Simulation summary

[rigid-ion Morse (force field)] triclinic Ge5 O16 Si3 in P1, at p = 3 GPa: cell volume per atom = 12.7 Å³ per atom
[DFT-r2SCAN] tetragonal Ag2 Ba1 O2 in I41/amd: cell volume per atom = 18.5 Å³ per atom
[DFT-PBEsol] monoclinic K1 S3 in C2: cell volume per atom = 29.4 Å³ per atom
[DFT-r2SCAN] rhombohedral Be1 Ge1 I6 K1 Na1 in R3: cell volume per atom = 41.5 Å³ per atom